{"compound": "R3m-phase InGaZnO4 doped on the Zn site at Pb/(Pb + Zn) = 25 at.% (3.1×10²¹ Pb atoms/cm³)", "system": "host crystal with unmixed Ga and Zn layers at its undoped r2SCAN lattice constants, regularly spaced neutral dopants on sites with mirror symmetry only, without spin-orbit effects", "method": "TASK on r²SCAN geometries", "remark": "not checked against measurements; the host is distorted throughout the cell", "theoretical mean energy of the Pb s level in the gap above the valence band edge [eV]": 1.63, "theoretical bottom of the Pb s level in the gap, above the valence band edge [eV]": 1.01, "theoretical maximum energy of the Pb s-like band in the gap above the valence band edge [eV]": 1.82, "fractional occupation of the Pb s level in the band gap [%]": 100, "Pb s gap level, fraction on Pb [%]": 30}